We ran DD-RSH-CAM on interstitial Ti in ZnInGaO4 (space group R3m) (remark: a lower state may be missing; a less sure level; less sure for a partly filled d or f shell; the host's gap may be too wide; the guest may have taken a host atom's site; this method missed its lab check) and found that its (4+/3+) CTL below the CBM is 1.22 eV.

We ran PBEsol on HSE06 geometries on the phosphorus–fluorine complex (P(Si)–F(i)) in α-quartz silica (space group P3221, No. 154) (charge +1, spin 1/2, about C1 symmetry, nucleus: O with 2 Si at 1.60 to 1.61 Å, 2.58 Å from the atom with the most spin) (remark: HSE06, which gave the structure, may spread the hole too far) and found that its ¹⁷O isotropic hyperfine coupling constant is -6.18 MHz, its electron–nuclear dipolar coupling constant T for ¹⁷O (A∥ = A_iso + 2T) is -7.46 MHz, its electric quadrupole interaction constant eQV_zz/h of O-17 is -4.84 MHz and its integrated spin magnetization in the atom's Voronoi volume is 0.045 electrons.